First-principles data

- Al3CuNi2 (space group Imma): BEEF-vdW density of states N(E) averaged over approximately EF ± 0.4 eV 0.405 states/eV per atom, formation energy referenced to the P6/mmm phases of AlCu and AlNi -10.56 meV per atom
- Co2NiGa3 (space group P4/mmm): WC density of states N(E) averaged over approximately EF ± 0.4 eV 0.536 states/eV per atom
- Pt4Zn6LiAu (space group I4/mmm): vdW-DF density of states N(E) averaged over approximately EF ± 0.4 eV 0.217 states/eV per atom
- Hf3TaS6Se2 (space group C2/m): HSE06+D3(BJ) density of states N(E) averaged over approximately EF ± 0.4 eV 0.277 states/eV per atom
- CaY2Au3 (space group P4/mmm): DFT-PBEsol density of states N(E) averaged over approximately EF ± 0.4 eV 0.614 states/eV per atom
- V3CrB2 (space group Fmm2): hybrid DFT (HSE06) density of states N(E) averaged over approximately EF ± 0.4 eV 0.453 states/eV per atom, frequency of the highest optical mode at Γ in the computed cell 679.2 cm^-1
- Ga2BiSbS8 (space group Cmmm): DFT-PBEsol density of states N(E) averaged over approximately EF ± 0.4 eV 0.526 states/eV per atom
- La3As2Se (space group C2/m): DFT-PBEsol density of states N(E) averaged over approximately EF ± 0.4 eV 0.350 states/eV per atom
- Al8CoPtNi2 (space group C2/m): hybrid DFT (HSE06) density of states N(E) averaged over approximately EF ± 0.4 eV 0.233 states/eV per atom, frequency of the highest optical mode at Γ in the computed cell 381.2 cm^-1
- Y2ScRh3Ni3In3 (space group Imm2), biaxial ε∥ = +1%, (010) plane: HSE12s density of states N(E) averaged over approximately EF ± 0.4 eV 0.457 states/eV per atom, elastic strain energy 2.551 meV per atom, average in-plane normal stress (+ tensile, − compressive) 2.247 GPa
- Fe8Co2SnGe (space group I4/mmm): r2SCAN+rVV10 density of states N(E) averaged over approximately EF ± 0.4 eV 0.614 states/eV per atom, spin polarisation of the electronic states near the Fermi level -46.32 %, highest spin moment of any atom 2.973 Bohr magnetons
- B5AlAs2Sb4 (space group P3m1): PBEsol+D3(BJ) density of states N(E) averaged over approximately EF ± 0.4 eV 0.154 states/eV per atom
- Si3MoRu2 (space group P4/mmm): r2SCAN+SOC density of states N(E) averaged over approximately EF ± 0.4 eV 0.469 states/eV per atom
- MgCu4P2 (space group P42/mnm), -2.4% biaxial strain in the (001) plane: DFT (r2SCAN) density of states N(E) averaged over approximately EF ± 0.4 eV 0.129 states/eV per atom, elastic strain energy 8.877 meV per atom, average in-plane normal stress (+ tensile, − compressive) -4.705 GPa
- Nb2Co3Pd (space group C2): PBEsol+SOC density of states N(E) averaged over approximately EF ± 0.4 eV 1.259 states/eV per atom, highest spin moment of any atom 0.938 Bohr magnetons, magnitude of the largest atomic orbital magnetic moment 0.072 Bohr magnetons
- Nb10SnPb (space group C2/m), -0.75% [100] uniaxial strain: DFT (r2SCAN) density of states N(E) averaged over approximately EF ± 0.4 eV 0.784 states/eV per atom, elastic strain energy 0.396 meV per atom, uniaxial stress σ (positive in tension) -1.034 GPa